DFT results

compound & space group & case & theory & result \\
\hline
CoNi2Zn(100) surface & I4/mmm & slab thickness = 5.3 Å & SOGGA & electron work function 4.72 eV \\
MgY2HfO6(010) surface & P21/c & slab thickness = 8.5 Å & DFT-HSE06 & surface energy 1.44 J/m² \\